Computed values

Calculations on chlorine replacing oxygen (Cl_O) in pyrite IrO2 (1 in 16) with SevenNet-l3i5 (machine-learned potential) yield a substitution energy of 2.5 eV. With PET-MAD-S 1.6 (machine-learned potential), we obtain for Ge substituting for Ga in In2GaP2Sb in Imm2 (1 in 5) a substitution energy of 0.9 eV. With PET-OMAD-S (machine-learned potential), we obtain for copper replacing germanium (Cu_Ge) (4-fold site) in orthorhombic Ge3InIr4Sr2 in C222 (1 in 9) a substitution energy of 1.0 eV. Calculations on cobalt replacing iron (Co_Fe) in L12 Fe3Pt (1 in 24) with PBEsol yield a substitution energy of -0.2 eV. Calculations on Bi substituting for Nb in KNbO3 in Amm2 (1 in 6) with BEEF-vdW (remark: doubtful: it includes the strain energy of another functional's geometry) yield a substitution energy of 7.4 eV. With HSE06, we obtain for Sc substituting for Nb in rock-salt NbC in Fm-3m (1 in 16) (remark: doubtful) a substitution energy of -0.5 eV. Calculations on silicon replacing cobalt (Si_Co) in epsilon-Co3N (1 in 18) with MACE-MPA-0 (machine-learned potential) yield a substitution energy of -0.5 eV. With SevenNet-l3i5 (machine-learned potential), we obtain for titanium replacing indium (Ti_In) in monoclinic F6InSb in C2/m (1 in 4) (remark: doubtful: it relaxed to a cell whose proportions differ from the given one's by over 8%) a substitution energy of -4.1 eV. With HSE06, we obtain for S substituting for Te (6-fold site) in K2Te3 in Pnma (1 in 24) a substitution energy of 0.3 eV. With HSE06, we obtain for nickel replacing zinc (Ni_Zn) in tetragonal Cu2S4SnZn in I-4 (1 in 4) a substitution energy of 1.1 eV. Calculations on Sc substituting for Y in LaY2Pd9 in P4/mmm (1 in 4) with HSE06 yield a substitution energy of 0.2 eV. Calculations on Ge substituting for Mo in MoN in P3m1 (1 in 18) with OFR2 (remark: doubtful: it includes the strain energy of another functional's geometry) yield a substitution energy of 2.4 eV.